Computed values

DFT-HSE06 gives O_ad on free-standing ML 2H-WSe2 (remark: the same atoms are lower as another defect; such sites, shapes and spins missed their lab check) a Δz of O above the outermost atomic plane (q = -1) of 1.46 angstrom and an atomic charge of O by Bader partitioning, total charge -1 of -1.03 e.